Computed values

We ran DFT-PBEsol on rhombohedral Ni2PdPt3Sb6 in R-3 and found that its formation energy is -0.38 eV per atom.